Calculated properties

compound	space group	system	method	remark	result
amorphous In-Ga-Zn oxide (In:Ga:Zn = 4:2:3)	-	O atom (bonded to 2 In and 1 Ga; 2.60 Å from the defect) at interstitial H (charge +1; as a hydroxyl; nearest metals Zn at 2.4 Å, In at 2.4 Å, In at 2.7 Å, In at 2.8 Å and In at 3.0 Å)	LAK on r2SCAN geometries	such values missed their lab check; a learned potential made the glass	C_Q(¹⁷O) 3.70 MHz
reaction Al(SH)(g) + e⁻ → Al⁻(g) + SH(g)	-	-	CCSD(T)//ωB97X-D3(BJ)	not checked against measurements	E$_{th}$ (thermochemical, 0 K) 3.46 eV
B-tantalum pentoxide	-	Si in an interstitial position ($\mathrm{Si_{i}}$), with the pure elements as reservoirs	r2SCAN with HSE06 band edges	a lower state may be missing; an unsure finite-size correction; not checked against measurements	formation energy for E$_{F}$ in the middle of the band gap -4.57 eV; equilibrium charge state for a mid-gap Fermi level 4 e
SiH$_{2}$I$_{2}$ on Ni/Si-terminated NiSi(111) in the presence of preadsorbed silicon (2.6 × 10¹⁴ atoms/cm²)	-	1.16 nm² cell	optB88-vdW//rev-vdW-DF2	the same calculation in rev-vdW-DF2 missed its lab check on clean surfaces; an adsorbed state may be short-lived; it binds differently on the clean surface	ΔΔE_ads vs. clean surface (positive = weaker binding) 0.03 eV
ligand exchange between ScBr$_{3}$ and SiH$_{3}$N(CH$_{3}$)$_{2}$ to give Sc(N(CH$_{3}$)$_{2}$)Br$_{2}$ and SiH$_{3}$Br in the gas phase	-	-	collision-limit rate theory on PW6B95-D3(BJ)//ωB97X-D3(BJ)	not checked against measurements; no saddle was found, and the real rate may be far lower; the pair may be trapped as a complex	log10 rate constant (upper bound, cm3 molecule-1 s-1, 100 °C, high-P limit) -15.4; log10 rate constant (upper bound, cm3 molecule-1 s-1, 200 °C, high-P limit) -14.2; log10 rate constant (upper bound, cm3 molecule-1 s-1, 300 °C, high-P limit) -13.4; log10 rate constant (upper bound, cm3 molecule-1 s-1, 400 °C, high-P limit) -12.8
monoclinic hafnium oxide	P2$_{1}$/c	Cu substitutional on Hf ($\mathrm{Cu_{Hf}}$), charge 0, spin 1/2, about C1 symmetry, nucleus: O with 3 Hf at 2.06 to 2.16 Å and 1 O at 2.35 Å, 2.35 Å from the atom with the most spin	DD-PBE0 on HSE06 geometries	a lower, rearranged state exists	¹⁷O isotropic hyperfine coupling constant -34.9 MHz; axial component of the ¹⁷O hyperfine tensor, (A∥ − A$_{iso}$)/2 -32.2 MHz; ¹⁷O quadrupolar coupling constant C$_{Q}$ -2.53 MHz; atomic spin population (Voronoi partitioning) 0.190 electrons
thermal ALD of Rh on Rh(111) from Rh(MeCp)(chd), then N2H4	-	doses: 10 Pa for 2 s then 100 Pa for 10 s, with 5 s purges, chd: 1,3-cyclohexadiene	a mean-field microkinetic model on rev-vdW-DF2 (worse than guessing on published processes)	this model missed its lab check; the model has no sink for the precursor's carbon, so any that stays limits growth; rests on which adsorbates are assumed to crowd each other; the precursor may go on decomposing, so the real window may end far lower; the film may be impure	minimum temperature of the ALD window, scanned from 50 to 400 °C 325 °C
hafnium silicate (HfSiO$_{4}$)	I4$_{1}$/amd	B substitutional on Si ($\mathrm{B_{Si}}$), charge 0, spin 1/2, about Cs symmetry, nucleus: O with 1 B at 1.63 Å and 2 Hf at 2.30 to 2.37 Å, with the most spin	PBEsol on HSE06 geometries	-	¹⁷O isotropic hyperfine coupling constant -23.3 MHz; axial component of the ¹⁷O hyperfine tensor, (A∥ − A$_{iso}$)/2 -84.5 MHz; ¹⁷O quadrupolar coupling constant C$_{Q}$ -7.26 MHz; atomic spin population (Voronoi partitioning) 0.575 electrons
the gas-phase oxygen transfer MoCl4 + N2O → MoOCl4 + N2	-	-	transition-state theory with Eckart tunneling on ωB97M-V//ωB97X-D3(BJ)	this method missed its lab check on rates; spin-contaminated; needs a change of spin, so may be far slower	common logarithm of the limiting high-pressure second-order rate constant in cm³/(molecule·s) at 100 °C via the singlet pathway -33.2; common logarithm of the limiting high-pressure second-order rate constant in cm³/(molecule·s) at 200 °C via the singlet pathway -29.1; common logarithm of the limiting high-pressure second-order rate constant in cm³/(molecule·s) at 300 °C via the singlet pathway -26.4; common logarithm of the limiting high-pressure second-order rate constant in cm³/(molecule·s) at 400 °C via the singlet pathway -24.3
α-quartz silica	-	H-O pair ($\mathrm{H_{i}}$–$\mathrm{O_{i}}$), charge 0, spin 1/2, about C1 symmetry, nucleus: H with 1 O at 0.98 Å, part of the defect, 0.98 Å from the atom with the most spin	PBEsol on HSE06 geometries	-	¹H isotropic hyperfine coupling constant -39.4 MHz; electron–nuclear dipolar coupling A$_{dip}$ of ¹H (A∥ = A$_{iso}$ + 2A_dip) 31.0 MHz; atomic spin population (Voronoi partitioning) 0.015 electrons
bare α-Al2O3(0001)	-	band of the antisymmetric Al-O stretch of O bonded to three Al and Hf (mixed with the skeletal bend at Al bonded to six O; one mode per cell) at the reacting site after the step HfCl4 → HfCl3* + Cl*, 1.4 nm² cell	GGA-PBEsol	not checked against measurements; the product may have lower forms	infrared intensity per cell for polarization perpendicular to the surface 39 km/mol
a-InGaZnO$_{4}$ slab with 6.9 surface OH per nm²	-	reaction HfCl4 → HfCl3* + Cl* at a full inhibitor layer of (dimethylamino)trimethylsilane (bound by SiMe3(NMe2) + H* → SiC3H9* + C2H7N; 3.4 per nm²), 1.16 nm² cell, gas at 10 Pa	transition-state theory on HSE06-D3(BJ)//r2SCAN+rVV10	not checked against measurements; from a constrained structure, not a true saddle; one patch of a glass that a learned potential made; the slab has a lower form; with estimated vibrations	log10 of the first-order rate constant for reaction of the adsorbed species, in s⁻¹, at 250 °C -2.7